Ni(CH2CHCH2)Cp adsorbed on Al/Ni-terminated NiAl(110) precovered with 10.7 H per nm², 0.94 nm² cell / rev-vdW-DF2 / longest Ni-C bond length within the adsorbate 2.18 Å / longest C-C bond length within the adsorbate 1.45 Å